Computed values

crystal; symmetry; system; theory; ΔE_LDA vs. competing-phase mixture [meV/atom]
Ti2Ni3Si; P63/mmc; compare: mixture; LDA against the same mixture relaxed again; 30